DFT results

Fr3LiF4 in C2/m by r2SCAN → F 2p electron count per atom (filled states) 5.8, occupied F 2p band center relative to the valence band maximum -0.60 eV
Ba6IrIn2 in P21/c by r2SCAN → Ba 5p electron count per atom (filled states) 6.0, barium 5p band centre (filled states only, Fermi level at zero) -14.20 eV, Ir 5d electron count per atom (filled states) 8.9, iridium 5d band centre (filled states only, Fermi level at zero) -2.07 eV, In 5s electron count per atom (filled states) 1.7, indium 5s band centre (filled states only, Fermi level at zero) -4.87 eV